Task: estimate the rev-vdW-DF2 result for a Zn substitutional on Si in tetragonal Ir3Si (I4/mcm, tetragonal) (substituted fraction x = 1/8) (remark: doubtful: it includes the strain energy of another functional's geometry).
Answer: substitutional energy 2.0 eV

Q: What does rSCAN give for a Br substitutional on B in hexagonal titanium diboride (substituted fraction x = 1/16)?
A: The substitutional energy is 10.4 eV.

Task: estimate the DFT (PBEsol) result for Ca substituting for Fe in FeSi2 (P4/mmm) (1 in 8).
Answer: substitutional energy 5.6 eV

Task: estimate the r2SCAN meta-GGA result for a Ga substitutional on Cd (site 1 of 4) in monoclinic Mg3Cd4S6Se (Cm, monoclinic) (substituted fraction x = 1/8).
Answer: substitutional energy 1.3 eV

Task: estimate the HSE06 hybrid DFT result for a Ge substitutional on Ni in cubic Ti2Ni (Fd-3m, cubic) (substituted fraction x = 1/8).
Answer: substitutional energy -0.3 eV

Q: What does DFT-LDA give for Bi substituting for Si (site 1 of 2) in B3Si (Imma) (1 in 16) (remark: doubtful: it includes the strain energy of another functional's geometry)?
A: The substitutional energy is 2.7 eV.

Q: What does DFT-LDA give for a Zn substitutional on B (next to 1 C) in rhombohedral B6C (R-3m, rhombohedral) (substituted fraction x = 1/48) (remark: doubtful: it includes the strain energy of another functional's geometry)?
A: The substitutional energy is 3.6 eV.

Task: estimate the revTPSS result for Ga substituting for Sn (next to 3 Se and 3 Te) in Pb5Sn2Se2Te5 (Cm) (1 in 6) (remark: doubtful: it includes the strain energy of another functional's geometry).
Answer: substitutional energy 0.8 eV

Q: What does optPBE-vdW give for an Al substitutional on Sn in half-Heusler TaCoSn (substituted fraction x = 1/8)?
A: The substitutional energy is 0.3 eV.

Task: estimate the DFT (PBEsol) result for a Li substitutional on Ti in NiAs-type titanium monosulfide (substituted fraction x = 1/18).
Answer: substitutional energy 0.8 eV

Task: estimate the DFT (PBEsol) result for a Te substitutional on P (site 2 of 2) in orthorhombic cadmium diphosphide (Pna2_1, orthorhombic) (substituted fraction x = 1/16).
Answer: substitutional energy 1.3 eV

Task: estimate the HSE06 hybrid DFT result for a Mn substitutional on Pd in tetragonal PdAuIn2 (P4/mmm, tetragonal) (substituted fraction x = 1/8) (remark: doubtful).
Answer: substitutional energy 1.9 eV